{"formula": "EtSH adsorbed on bare Ge(100), with buckled dimers (p(2×2))", "case": "non-dissociative adsorption, θ = 0.78 nm⁻²", "xc": "r²SCAN+rVV10", "shortest bond from adsorbate S to surface Ge [Å]": 2.45, "largest change in S-H bond length on adsorption [Å]": 0.015}